{"formula": "W3HfN2", "sg": "P4mm", "case": "point defect Bi_{W} (site 3 of 3), Bi doping level: 4.17%", "xc": "r2SCAN", "remark": "doubtful: the cell's symmetry or starting geometry may have kept it from a lower structure", "average distance from the dopant site to its 5 nearest neighbors [Å]": 2.487}
{"formula": "Sr2Rh2Ga3", "sg": "C2/m", "case": "Ir substituting for Rh, 1 in 8", "xc": "r2SCAN", "average distance from the dopant site to its 5 nearest neighbors [Å]": 2.564, "relative change in volume per atom [%]": 0.140}